First-principles data

Within PBE+D3(BJ), SiO2 (space group Fd-3m) (remark: doubtful) is found to have a hole conductivity effective mass (directional harmonic mean) of 1.580 m_0.
Within GGA-PBEsol, AlB2-type CaSi2 (remark: doubtful) is found to have an avg. Fermi velocity v_F of 6.523 10⁵ m/s.
Within GGA-PBE, SbPbAsO6 (space group P312, no. 149) is found to have a heat of formation of -1.30 eV atom⁻¹.
WMo3Se8 (space group P-6m2) (+4.5% shear strain between [0001] and [11-20]) was studied in PBE+D3(BJ), where its lowest Γ-point phonon frequency excluding acoustic modes (imaginary reported as negative) equals 12.65 cm^-1, its direction-averaged optical dielectric constant equals 14.05 and its n_∞ (orientational average) equals 3.748.
WHfS4 (space group Cmmm) was studied in r²SCAN+rVV10 (remark: doubtful: it includes the strain energy of another functional's geometry), where its heat of formation equals -1.03 eV atom⁻¹.
Within PW91, BeY3PS4 (space group P-43m, no. 215) (-4.5% biaxial strain in the (001) plane, other dimensions held) is found to have an energy relative to the unstrained structure of 53.60 meV atom⁻¹ and a half-trace of the in-plane stress tensor (compression negative) of -9.250 GPa.
Cs2CdPbBr6 (space group P4/mmm) (+3% biaxial strain in the (100) plane, other dimensions held) was studied in HSE06@PBE, where its theoretical lowest direct band-gap energy E_dir equals 2.722 eV.
CoNi3 (space group R-3m, no. 166) (+3% biaxial strain in the (0001) plane) was studied in GGA-PBEsol, where its a-axis length equals 2.518 Å, its lattice parameter c equals 23.67 Å, its mass per unit volume equals 9.005 g/cm³, its ⟨d_NN⟩ equals 2.445 Å, its shortest center-to-vertex distance in the Ni coordination polyhedron equals 2.440 Å and its d_max from Ni to its first coordination shell equals 2.518 Å.
InVC2 (space group P3m1) (+1% uniaxial strain along [0001]) was studied in r²SCAN, where its theoretical band gap E_g equals 0.00 eV.
ordered Mo0.5W0.5N (space group P-3m1, no. 164) (-1.2% uniaxial strain along [0001]) was studied in PET-OMAD-S (machine-learned potential), where its energy relative to the unstrained structure equals 2.281 meV atom⁻¹ and its longitudinal stress in uniaxial tension (+) or compression (−) equals -6.146 GPa.
Within PET-OMat-S+D3(BJ) (machine-learned potential), AuSi2N3 (space group Cmc2_1, no. 36) (+2.4% biaxial strain in the (100) plane) is found to have a volume per atom of 11.5 Å3/atom.
MgAgZnSi (space group F-43m, no. 216) was studied in SevenNet-l3i5 (machine-learned potential), where its lowest Γ-point phonon frequency excluding acoustic modes (imaginary reported as negative) equals 91.04 cm^-1.
BaTiO3 (space group Amm2) (+2% biaxial strain in the (001) plane) was studied in LDA, where its theoretical lowest direct band-gap energy E_dir equals 2.318 eV. When unstrained BaTiO3 (P4mm) is measured, the smallest direct gap is 3.05 eV (298 K, optical absorption).
Within MACE-MPA-0 (machine-learned potential), HfZr3Se8 (space group P1) is found to have a heat of formation of -1.20 eV atom⁻¹.
Be2RuPt (space group P4/mmm, no. 123) (at 2 GPa) was studied in GGA-PBE (remark: doubtful; without LO-TO splitting), where its ω_max(Γ) equals 914 cm^-1.
Ti2HfCN2 (space group Imm2, no. 44) (+1% uniaxial strain along [100], other dimensions held) was studied in PET-OMAD-S (machine-learned potential), where its energy relative to the unstrained structure equals 1.538 meV atom⁻¹ and its longitudinal stress in uniaxial tension (+) or compression (−) equals 4.785 GPa.